When anti-Th3P4-type Pr<sub>4</sub>Bi<sub>3</sub> is calculated with r2SCAN+rVV10, the Pr 5d projected DOS at the Fermi level (states/eV per Pr atom) is 1.30, the Bi 6s projected DOS at the Fermi level (states/eV per Bi atom) is 0.008 and the Bi 6p projected DOS at the Fermi level (states/eV per Bi atom) is 0.11.

We ran r²SCAN on La<sub>3</sub>MnN<sub>5</sub> in I4/mcm and found that its La 5d projected DOS at the Fermi level (states/eV per La atom) is 0.11, its La 4f projected DOS at the Fermi level (states/eV per La atom) is 0.039, its Mn 3d projected DOS at the Fermi level (states/eV per Mn atom) is 1.19 and its N 2p projected DOS at the Fermi level (states/eV per N atom) is 0.29.

When Ta2WRh in P4/mmm is calculated with r²SCAN, the Ta 5d projected DOS at the Fermi level (states/eV per Ta atom) is 0.63, the W 5d projected DOS at the Fermi level (states/eV per W atom) is 0.24 and the Rh 4d projected DOS at the Fermi level (states/eV per Rh atom) is 0.81.

We ran r²SCAN on KPt<sub>5</sub>Ge<sub>2</sub> in Immm and found that its Pt 5d projected DOS at the Fermi level (states/eV per Pt atom) is 0.32, its Ge 4s projected DOS at the Fermi level (states/eV per Ge atom) is 0.048 and its Ge 4p projected DOS at the Fermi level (states/eV per Ge atom) is 0.43.

We ran r²SCAN on Sr<sub>4</sub>ZnIr<sub>3</sub>O<sub>12</sub> in P-1 and found that its Sr 4d projected DOS at the Fermi level (states/eV per Sr atom) is 0.021, its Zn 3d projected DOS at the Fermi level (states/eV per Zn atom) is 0.005, its Ir 5d projected DOS at the Fermi level (states/eV per Ir atom) is 0.55 and its O 2p projected DOS at the Fermi level (states/eV per O atom) is 0.095.

We ran r2SCAN+rVV10 on Y<sub>6</sub>CrBi<sub>2</sub> in P-62m and found that its Y 4d projected DOS at the Fermi level (states/eV per Y atom) is 0.63, its Cr 3d projected DOS at the Fermi level (states/eV per Cr atom) is 0.32, its Bi 6s projected DOS at the Fermi level (states/eV per Bi atom) is 0.005 and its Bi 6p projected DOS at the Fermi level (states/eV per Bi atom) is 0.060.

We ran r²SCAN on Pd<sub>13</sub>Ga<sub>2</sub> in P-1 and found that its Pd 4d projected DOS at the Fermi level (states/eV per Pd atom) is 1.19, its Ga 4s projected DOS at the Fermi level (states/eV per Ga atom) is 0.082 and its Ga 4p projected DOS at the Fermi level (states/eV per Ga atom) is 0.17.

When Hf<sub>4</sub>CN<sub>3</sub> in Pm-3m is calculated with r²SCAN, the Hf 5d projected DOS at the Fermi level (states/eV per Hf atom) is 0.40, the C 2p projected DOS at the Fermi level (states/eV per C atom) is 0.12 and the N 2p projected DOS at the Fermi level (states/eV per N atom) is 0.091.

We ran r²SCAN on HfPd<sub>6</sub>Pt in P4/mmm and found that its Hf 5d projected DOS at the Fermi level (states/eV per Hf atom) is 0.43, its Pd 4d projected DOS at the Fermi level (states/eV per Pd atom) is 0.66 and its Pt 5d projected DOS at the Fermi level (states/eV per Pt atom) is 1.30.

When Y6PTe3S2 in C2/m is calculated with r2SCAN+rVV10, the Y 4d projected DOS at the Fermi level (states/eV per Y atom) is 0.50, the P 3p projected DOS at the Fermi level (states/eV per P atom) is 0.049, the Te 5s projected DOS at the Fermi level (states/eV per Te atom) is 0.005, the Te 5p projected DOS at the Fermi level (states/eV per Te atom) is 0.066 and the S 3p projected DOS at the Fermi level (states/eV per S atom) is 0.037.

We ran r²SCAN on Ca<sub>6</sub>GaSn<sub>2</sub> in P-62m and found that its Ca 3d projected DOS at the Fermi level (states/eV per Ca atom) is 0.18, its Ga 4s projected DOS at the Fermi level (states/eV per Ga atom) is 0.005, its Ga 4p projected DOS at the Fermi level (states/eV per Ga atom) is 0.41, its Sn 5s projected DOS at the Fermi level (states/eV per Sn atom) is 0.004 and its Sn 5p projected DOS at the Fermi level (states/eV per Sn atom) is 0.52.

When Sc2Ga in P63/mmc is calculated with r²SCAN, the Sc 3d projected DOS at the Fermi level (states/eV per Sc atom) is 1.08, the Ga 4s projected DOS at the Fermi level (states/eV per Ga atom) is 0.005 and the Ga 4p projected DOS at the Fermi level (states/eV per Ga atom) is 0.14.

When CrAl<sub>3</sub> in C2/m is calculated with r²SCAN, the Cr 3d projected DOS at the Fermi level (states/eV per Cr atom) is 0.72 and the Al 3p projected DOS at the Fermi level (states/eV per Al atom) is 0.19.

We ran r²SCAN on Ca<sub>8</sub>Pd<sub>2</sub>Au in Cm and found that its Ca 3d projected DOS at the Fermi level (states/eV per Ca atom) is 0.49, its Pd 4d projected DOS at the Fermi level (states/eV per Pd atom) is 0.072 and its Au 5d projected DOS at the Fermi level (states/eV per Au atom) is 0.034.

We ran r2SCAN+rVV10 on InSn<sub>2</sub>Bi in R3m and found that its In 5s projected DOS at the Fermi level (states/eV per In atom) is 0.088, its In 5p projected DOS at the Fermi level (states/eV per In atom) is 0.28, its Sn 5s projected DOS at the Fermi level (states/eV per Sn atom) is 0.078, its Sn 5p projected DOS at the Fermi level (states/eV per Sn atom) is 0.39, its Bi 6s projected DOS at the Fermi level (states/eV per Bi atom) is 0.041 and its Bi 6p projected DOS at the Fermi level (states/eV per Bi atom) is 0.39.

When ZrTi<sub>2</sub>Ni<sub>2</sub>Pd<sub>2</sub>As<sub>4</sub> in Pm is calculated with r²SCAN, the Zr 4d projected DOS at the Fermi level (states/eV per Zr atom) is 0.18, the Ti 3d projected DOS at the Fermi level (states/eV per Ti atom) is 0.29, the Ni 3d projected DOS at the Fermi level (states/eV per Ni atom) is 0.14, the Pd 4d projected DOS at the Fermi level (states/eV per Pd atom) is 0.060, the As 4s projected DOS at the Fermi level (states/eV per As atom) is 0.003 and the As 4p projected DOS at the Fermi level (states/eV per As atom) is 0.060.